First-principles data

Q: What does TASK give for a vacant O site with nitrogen introduced, located close to where amorphous Al<sub>2</sub>O<sub>3</sub> meets the (001) face of bixbyite In<sub>2</sub>O<sub>3</sub> (a-Al<sub>2</sub>O<sub>3</sub> side of interface 1, d = 5.2 Å) (remark: one site in one model; the passivant doesn't stay bonded at the defect; includes a wider rearrangement of the stack; its depth differs with its charge; the same calculation in HSE06 missed its lab check)?
A: The transition level above valence band of bixbyite In2O3 (+5/+4) is 0.45 eV.